Simulation summary

Sc diffusion in bulk Ru was studied in PBEsol (remark: the same calculation in r2SCAN missed its lab check), where its migration barrier of the Sc_Ru–V_Ru complex equals 2.40 eV.